| Formula | Symmetry | Case | Theory | Result |
|---|---|---|---|---|
| K$_{2}$PbSSe(010) surface | P2$_{1}$/m | film 6.5 angstroms in thickness | hybrid DFT (HSE06) | electron affinity χ 1.45 eV |
| ScTl$_{2}$BiS$_{4}$ | P2/m | Pb replacing Bi, 1-in-4 replacement | DFT (r2SCAN) | substitutional energy 0.40 eV |
| BaSrBiAt | R3m | - | DFT (PBEsol) | electron effective mass m* 0.13 mₑ |
| In2Au2Sn | P-3m1 | (0001) surface, 12.8 Å film | DFT (r2SCAN) | mean nearest-neighbour distance 2.833 Å; film thickness measured between the outermost atomic centers 11.18 Å; shortest interatomic distance 2.799 Å |